{"compound": "a-In–Ga–Zn–O with cation ratio In:Ga:Zn = 3:2:1", "system": "In atom (with a share of the trapped electrons; neighbours O at 2.13, 2.14, 2.35, 2.37 and 2.48 Å; nearest metal In at 2.98 Å; 5.54 Å from the defect) at interstitial H (charge -1; as a hydroxyl; nearest metals Ga at 2.5 Å, Ga at 2.6 Å, Ga at 2.6 Å, In at 2.8 Å and In at 2.8 Å)", "method": "r²SCAN ΔSCF", "remark": "not checked against measurements; a learned potential made the glass; it may ionize in a larger cell; metals trap two of the electrons, and in HSE06 such forms are almost never as stable as charge +1; includes a lasting rearrangement of the glass; without the cell's charged background, about 0.2 eV higher per unit of positive charge", "ΔEB(In 3d) with respect to the pristine-film In average [eV]": -0.46}
{"compound": "amorphous In-Zn-O with In:Zn = 2:1", "system": "In atom (with a share of the trapped electrons; neighbours O at 2.18, 2.21, 2.24 and 2.31 Å; nearest metal In at 2.81 Å; 2.14 Å from the defect) at an O vacancy holding one H (charge -1; as H on metal; the missing O was bonded to 3 In and 1 Zn; nearest metals In at 1.9 Å, In at 2.1 Å, In at 2.6 Å, Zn at 2.7 Å and In at 2.9 Å)", "method": "HSE06 ΔSCF on r²SCAN geometries", "remark": "not checked against measurements; a learned potential made the glass; it may ionize in a larger cell; metals trap two of the electrons, and in HSE06 such forms are almost never as stable as charge +1; without the cell's charged background, about 0.2 eV higher per unit of positive charge", "ΔEB(In 3d) with respect to the pristine-film In average [eV]": -0.33}
{"compound": "amorphous In-Ga-O with In:Ga = 1:1", "system": "In atom (neighbours O at 2.07, 2.12, 2.16, 2.33 and 2.40 Å; H at 1.81 Å; nearest metal Ga at 3.01 Å; 1.81 Å from the defect) at an O vacancy holding one H (charge -1; as H on metal; the missing O was bonded to 2 In and 1 Ga; nearest metals Ga at 1.5 Å, In at 1.8 Å, In at 2.3 Å, Ga at 3.0 Å and Ga at 3.3 Å)", "method": "r²SCAN ΔSCF", "remark": "not checked against measurements; a learned potential made the glass; it may ionize in a larger cell; metals trap two of the electrons, and in HSE06 such forms are almost never as stable as charge +1; without the cell's charged background, about 0.2 eV higher per unit of positive charge", "ΔEB(In 3d) with respect to the pristine-film In average [eV]": -0.62}
{"compound": "amorphous In-Zn-O with In:Zn = 5:1", "system": "In atom (with a share of the trapped electrons; neighbours O at 2.11, 2.17, 2.24, 2.26 and 2.34 Å; nearest metal In at 2.91 Å; 2.42 Å from the defect) at an O vacancy holding one H (charge -1; as H on metal; the missing O was bonded to 4 In; nearest metals In at 2.0 Å, In at 2.2 Å, In at 2.3 Å, In at 2.4 Å and Zn at 3.3 Å)", "method": "HSE06 ΔSCF on r²SCAN geometries", "remark": "not checked against measurements; a learned potential made the glass; it may ionize in a larger cell; metals trap two of the electrons, and in HSE06 such forms are almost never as stable as charge +1; without the cell's charged background, about 0.2 eV higher per unit of positive charge", "ΔEB(In 3d) with respect to the pristine-film In average [eV]": -0.49}
{"compound": "a-In–Ga–Zn–O with cation ratio In:Ga:Zn = 4:1:1", "system": "In atom (neighbours O at 2.02, 2.04, 2.16 and 2.38 Å; H at 1.78 Å; nearest metal Zn at 3.11 Å; 1.78 Å from the defect) at an O vacancy holding two H (charge 0; as two H on metals; the missing O was bonded to 3 In; nearest metals In at 2.1 Å, In at 2.2 Å, In at 2.2 Å, In at 3.0 Å and In at 3.4 Å)", "method": "r²SCAN ΔSCF", "remark": "not checked against measurements; a learned potential made the glass", "ΔEB(In 3d) with respect to the pristine-film In average [eV]": -0.11}
{"compound": "amorphous In-Zn oxide (In:Zn = 1:2)", "system": "In atom (with a share of the trapped electrons; neighbours O at 2.05, 2.13 and 2.23 Å; nearest metal Zn at 2.63 Å; 3.57 Å from the defect) at interstitial H (charge -1; as a hydroxyl; nearest metals Zn at 2.5 Å, In at 2.8 Å, Zn at 2.9 Å, Zn at 3.1 Å and In at 3.1 Å)", "method": "LAK ΔSCF on r²SCAN geometries", "remark": "not checked against measurements; a learned potential made the glass; it may ionize in a larger cell; metals trap two of the electrons, and in HSE06 such forms are almost never as stable as charge +1; without the cell's charged background, about 0.2 eV higher per unit of positive charge", "ΔEB(In 3d) with respect to the pristine-film In average [eV]": -0.67}
{"compound": "melt-quenched amorphous InGaZnO4 (quench rate 3 K/ps)", "system": "In atom (with a share of the trapped electrons; neighbours O at 2.18, 2.29, 2.35 and 2.51 Å; nearest metal Zn at 2.63 Å; 2.6 Å from the defect) at interstitial H (charge -1; as a hydroxyl; nearest metals Zn at 2.5 Å, In at 2.5 Å, Zn at 2.5 Å, In at 2.6 Å and Zn at 2.6 Å)", "method": "HSE06 ΔSCF on r²SCAN geometries", "remark": "not checked against measurements; a learned potential made the glass; it may ionize in a larger cell; metals trap two of the electrons, and in HSE06 such forms are almost never as stable as charge +1; includes a lasting rearrangement of the glass; without the cell's charged background, about 0.2 eV higher per unit of positive charge", "ΔEB(In 3d) with respect to the pristine-film In average [eV]": -0.46}
{"compound": "amorphous In2O3 (a-In2O3)", "system": "In atom (neighbours O at 2.10, 2.10, 2.31, 2.32 and 2.48 Å; H at 1.85 Å; nearest metal In at 3.25 Å; 1.85 Å from the defect) at an O vacancy holding one H (charge +1; as H on metal; the missing O was bonded to 4 In; nearest metals In at 2.3 Å, In at 2.4 Å, In at 2.5 Å, In at 2.5 Å and In at 3.0 Å)", "method": "HSE06 ΔSCF on r²SCAN geometries", "remark": "not checked against measurements; a learned potential made the glass; without the cell's charged background, about 0.2 eV higher per unit of positive charge", "ΔEB(In 3d) with respect to the pristine-film In average [eV]": 0.09}
{"compound": "amorphous In-Ga-O with In:Ga = 3:1", "system": "In atom (neighbours O at 2.06, 2.08, 2.09, 2.16 and 2.19 Å; nearest metal In at 3.13 Å; 2.45 Å from the defect) at an O vacancy (charge +2; the missing O was bonded to 3 In; nearest metals In at 2.4 Å, In at 2.6 Å, In at 2.8 Å, In at 2.8 Å and Ga at 2.9 Å)", "method": "r²SCAN ΔSCF", "remark": "not checked against measurements; a learned potential made the glass; without the cell's charged background, about 0.2 eV higher per unit of positive charge", "ΔEB(In 3d) with respect to the pristine-film In average [eV]": 0.21}